DFT results

Crystal & Space group & Theory & Volume [Å³ per atom] \\
\hline
Mg3AsCl3 & Pm & HSE06 & 29.1 \\
Hf$_{4}$Ag$_{3}$AuCu$_{16}$ & P$\bar{4}$3m & r2SCAN & 13.7 \\